A C atom (bonded to H and 2 C; one of 5 alike) of intact adsorbed benzaldehyde on amorphous HfO₂ with 6.7 OH groups/nm² (coverage 0.84 per nm²) was studied in r2SCAN on r2SCAN+rVV10 geometries (remark: one small patch, and a learned potential made the glass; less sure, as electrons probably drifted into a level that the hole pulls down), where its Bader charge of C (with the core hole, counting its charge) equals -1.25 e and its adsorbate's gain of Bader electrons with the core hole (which overstates the charge transfer) equals 0.15.

the aqueous reaction of H₃PO₄ with Si(NH₂)₂F–NHSiH₃ (a molecular model of silicon nitride) to cleave the Si–N linkage (6 further explicit waters, etchant at 1 mol/L, associative path) was studied in ωB97M-V/SMD//B3LYP-D4 (remark: this method missed its lab check), where its electronic energy of the third intermediate relative to the separated reactants (adduct) equals -148.2 kJ/mol, its electronic energy of the fourth transition state relative to the separated reactants (H transfer) equals -136.5 kJ/mol, its electronic energy of the fourth intermediate relative to the separated reactants (adduct) equals -162.9 kJ/mol, its electronic energy of the fifth transition state relative to the separated reactants (H transfer) equals -163.0 kJ/mol, its electronic energy of the fifth intermediate relative to the separated reactants (adduct) equals -200.2 kJ/mol and its electronic energy of the sixth transition state relative to the separated reactants (Si-N breaks) equals -157.5 kJ/mol.

a lone HF molecule on substrate-free graphene with a C6 ring vacancy whose 6 perimeter carbon sites are occupied by oxygen (at the transition state for passing through) was studied in r2SCAN+rVV10, where its widening of the opening (mean in-plane move of the nearest atoms away from the guest) equals -0.01 Å, its largest displacement of an atom of the sheet equals 0.01 Å, its deformation energy of the sheet equals 0.01 eV and its net spin moment equals 0.00 μB.

Within RPBE//rev-vdW-DF2, the surface step CH₂CHC* + O* → CH₂CC* + OH* on the (211) face of iridium (remark: not checked against measurements) is found to have a reaction energy (each species adsorbed separately) of -0.10 eV.

The reaction O-H* + Si2Cl6 → O-Si(SiCl3)Cl2* + HCl on amorphous SiO₂ with a methylated surface, used as a model of SiOCH, having 2.8 Si-CH₃ and 1.4 OH per square nanometer (1.45 nm² cell) was studied in HSE06-D3(BJ)//r2SCAN+rVV10 (remark: r2SCAN+rVV10 missed its lab check on barriers; one patch of a glass that a learned potential made; the slab may have a lower form), where its activation barrier (from the adsorbed state) equals 0.90 eV and its transition-state energy (relative to the separated reactants) equals 0.19 eV.

Within rev-vdW-DF2, a 6-atom Ta cluster on monolayer MoS2 (lowest form found, unreacted with the surface) (remark: the same calculation in r2SCAN+rVV10 missed its lab check; a much lower form may have been missed; rests on an intact structure that is metastable against reacting with the surface) is found to have an energy to split into adsorbed clusters of 4 and 2 atoms of 5.16 eV.

Within r2SCAN-D4//ωB97X-D3(BJ), the gas-phase electron-impact dissociative ionization e + Ga(OAc)₃ → Ga(OAc)₂⁺ + OAc + 2e (remark: not checked against measurements) is found to have a thermochemical threshold energy at 0 K of 10.77 eV.

Within HSE06 ΔSCF, a Si atom (bonded to 4 O at 1.60 to 1.63 Å; 1.5 Å from the defect's centre; 5.1 Å into the amorphous SiO2 from the interface at the Ga face (0001) of GaN) at an O vacancy (charge +2; 4.4 Å into the amorphous SiO2 from the interface at the Ga face (0001) of GaN) in a stack of SiO₂/GaN (polar faces) (remark: atoms' shifts narrowly missed their lab check; one small model of the interface; includes a wider rearrangement of the stack; atoms move off their sites; the defect has rebonded away from its first site; the frozen core made Si's shifts 12% too large in test molecules) is found to have a core-level Si 2p binding-energy shift (relative to the same atom without the defect) of 0.64 eV.

Within ωB97M-V//ωB97X-D3(BJ), gaseous Mo(SiH3O)(OH)Cl2 is found to have a ground-state spin multiplicity of 3.

a substrate-free ZrO₂ film with a thickness of 5 cation layers, cut parallel to the (111) plane of the polar Pca21 crystal (polar axis c, at +3% biaxial strain, with 1 × (OH⁻ added on the positive face and H⁺ added on the negative face) per 49 Å² cell) was studied in r2SCAN+rVV10 (remark: not checked against measurements), where its mean bond length of OH bound to 2 cations (at the polarization's positive face) equals 2.23 Å and its mean Bader charge of OH bound to 2 cations (at the polarization's positive face) equals -0.69 e.

Ag2Te2O7 (space group Imma) (r2SCAN structure, axes a < c < b) was studied in r2SCAN+SOC (remark: its Fermi surface is small, so slight doping could change this greatly; it has a gap, or nearly one, in some functional, so may be no metal), where its ballistic conductance per area (across the (001) plane) equals 0.0201 ×10¹⁵ S/m², its ballistic conductance per area (across the (100) plane) equals 0.0234 ×10¹⁵ S/m², its ballistic conductance per area (across the (010) plane) equals 0.0316 ×10¹⁵ S/m², its ballistic conductance per area (across the (110) plane) equals 0.0255 ×10¹⁵ S/m², its ballistic conductance per area (across the (101) plane) equals 0.0234 ×10¹⁵ S/m² and its ballistic conductance per area (across the (011) plane) equals 0.0250 ×10¹⁵ S/m².

wurtzite ZnO with Na on 4.17% of the cation sites and compensating vacancies on 2.08% of the O sites (stress-free, one quasi-random Zn46Na2O47 cell, single domain) was studied in r2SCAN+rVV10 (remark: not checked against measurements), where its piezoelectric constant e33 equals 1.31 C/m², its piezoelectric constant e31 equals -0.65 C/m², its piezoelectric constant e15 equals -0.50 C/m² and its piezoelectric constant e31,f of a clamped film equals -1.37 C/m².